{"formula": "hydroxylated α-cristobalite SiO2(101) with 4.9 single silanols per nm²", "case": "reaction O-H* + B2H6 → O-B2H5* + H2 (first ligand exchange), 1.63 nm² cell", "xc": "transition-state theory on ωB97M-V//r2SCAN+rVV10", "remark": "r2SCAN+rVV10 missed its lab check on barriers; a lower path may exist; other bonds change too", "log10 of the reaction rate per free site in s⁻¹ from the gas at 1 Torr and 100 °C": -8.1, "log10 of the reaction rate per free site in s⁻¹ from the gas at 1 Torr and 200 °C": -6.0, "log10 of the reaction rate per free site in s⁻¹ from the gas at 1 Torr and 300 °C": -4.6, "log10 of the reaction rate per free site in s⁻¹ from the gas at 1 Torr and 400 °C": -3.6, "log10 k_ads→TS (k in s⁻¹) at 100 °C": -1.5, "log10 k_ads→TS (k in s⁻¹) at 200 °C": 1.2}
{"formula": "Si(100)(2×1) with two F atoms per dimer (one on each Si)", "case": "etch step (*O)(*Si)(*SiF)SiF + HF(g) → (*Si)(*SiF)SiF2···*OH (HF adding across the Si-O back bond; O inserted in one of its back bonds), 1.18 nm² cell", "xc": "transition-state theory on HSE06-D3(BJ)//r2SCAN+rVV10 with a CCSD(T) cluster correction", "remark": "r2SCAN+rVV10 missed its lab check on barriers", "log10 of the reaction rate per free site in s⁻¹ from the gas phase at 1 Torr and 25 °C": -14.0, "log10 of the reaction rate per free site in s⁻¹ from the gas phase at 1 Torr and 250 °C": -6.9, "log10 of the reaction rate per free site in s⁻¹ from the gas phase at 1 Torr and 600 °C": -3.0, "log10 of the elementary-step rate constant in s⁻¹ from the adsorbed state at T = 25 °C": -9.9, "log10 of the elementary-step rate constant in s⁻¹ from the adsorbed state at T = 250 °C": -0.6, "log10 of the elementary-step rate constant in s⁻¹ from the adsorbed state at T = 600 °C": 4.3}